Calculated properties

Calculations on Ba2Ga2As2P (C2/m) with r²SCAN+rVV10 yield a Re εr at 633 nm wavelength of 9.3 and an ε2 at 633 nm of 10. Calculations on RbScAu2Sb2 (P-3m1) with r²SCAN+rVV10 yield a Re εr at 633 nm wavelength of 15 and an ε2 at 633 nm of 18.